- m-HfO2(010) with TiN(001) top and bottom electrodes, O atom (bonded to 2 Hf at 2.00 to 2.09 Å and 1 Ti at 2.02 Å; 2.7 Å from the defect's centre; 2.0 Å into the monoclinic HfO2(010) from the electrode's outer plane) at an O vacancy (2.2 Å into the monoclinic HfO2(010) from the electrode's outer plane) in a stack: r²SCAN ΔSCF (remark: atoms' shifts narrowly missed their lab check; one small model of the interface; the stack has a lower, rebuilt form; the oxide's binding energies are probably too high) O 1s BE (vs. EF, calibrated to one measured line) 530.68 eV
- H-covered Ge(100)-p(2×1) with all dimers doubly occupied (one H per dimer Ge), O atom (in HO3Ru; bonded to Ru, and to Ge of the surface) of reacted RuO4 (split into GeHO3Ru (with GeH from the slab, on Ge) and O (on Ge)), 0.78 nm⁻² coverage: PBEsol ΔSCF on r²SCAN+rVV10 geometries (remark: its lab check passed, but had no case like this; other products may be lower; less sure, as electrons probably drifted into a level that the hole pulls down) binding energy Eb of the oxygen 1s level with respect to the vacuum level of the surface without adsorbates (calibrated to one measured line) 534.12 eV
- hydroxylated α-Al2O3(0001) surface with 5.1 terminal and 5.1 bridging OH groups per nm², O atom (bonded to C, and to Al of the surface) of intact adsorbed acetylacetone (enol), 0.73 nm⁻² coverage: PBEsol ΔSCF on r²SCAN+rVV10 geometries (remark: a bond of the surface opens) binding energy Eb of the oxygen 1s level with respect to the vacuum level of the surface without adsorbates (calibrated to one measured line) 538.43 eV, O 1s binding energy shift relative to the substrate peak 1.92 eV
- bare monoclinic HfO2(001), O atom (bonded to C, and to Hf of the surface) of intact adsorbed CO, coverage 0.95 per nm²: r²SCAN ΔSCF on r²SCAN+rVV10 geometries (remark: its lab check passed, but had no case like this; the surface is metastable, as it has a lower form; a bond of the surface opens) binding energy Eb of the oxygen 1s level with respect to the vacuum level of the surface without adsorbates (calibrated to one measured line) 538.00 eV, O 1s binding energy shift relative to the substrate peak 1.95 eV, O 1s XPS shift due to initial-state effects, measured from the substrate's own peak 1.14 eV, final-state (screening) contribution to the O 1s binding energy shift from the substrate line 0.81 eV
- La2O3(0001) (hexagonal, hydroxylated, 10.0 OH/nm²), surface O atom (bonded to 5 La; 3.3 Å below the adsorbate-free surface's top heavy atom) beside reacted F2 (split into 2 × F (on La)), 0.83 nm⁻² coverage: PBEsol ΔSCF on r²SCAN+rVV10 geometries (remark: its lab check passed, but had no case like this; one of several forms of this termination; the surface is metastable, as it has a lower form; other products may be lower; a little less sure, as it converged slowly) binding energy Eb of the oxygen 1s level with respect to the vacuum level of the surface without adsorbates (calibrated to one measured line) 532.09 eV
- clean Ta(110) surface, O atom (in C5H12AlO; bonded to C and Al, and to 2 Ta of the surface) of reacted AlMe2(OiPr) (split into C5H12AlO (on Ta) and H (on Ta)), 0.81 nm⁻² coverage: RPBE ΔSCF on r²SCAN+rVV10 geometries (remark: its lab check passed, but had no case like this; other products may be lower) O 1s binding energy (referenced to the Fermi level, calibrated to one measured line) 532.17 eV
- bare Si0.5Ge0.5(100) slab with surface dimers buckled in a p(2 × 2) pattern, O atom (bonded to O, and to Si of the surface) of intact adsorbed O2, 0.82 nm⁻² coverage: r²SCAN ΔSCF on r²SCAN+rVV10 geometries (remark: one random arrangement of the alloy; at best metastable, as a reacted form is lower; less sure, as electrons probably drifted into a level that the hole pulls down) binding energy Eb of the oxygen 1s level with respect to the vacuum level of the surface without adsorbates (calibrated to one measured line) 536.39 eV
- amorphous Si3N4 (F: 4.3 nm⁻², NH: 4.3 nm⁻²), O atom (in O2; bonded to O, and to Si of the surface) of reacted O3 (split into O (on N) and O2 (on Si)), 0.86 nm⁻² coverage: PBEsol ΔSCF on r²SCAN+rVV10 geometries (remark: its lab check passed, but had no case like this; one small patch, and a learned potential made the glass; the surface is metastable, as it has a lower form; other products may be lower) binding energy Eb of the oxygen 1s level with respect to the vacuum level of the surface without adsorbates (calibrated to one measured line) 538.11 eV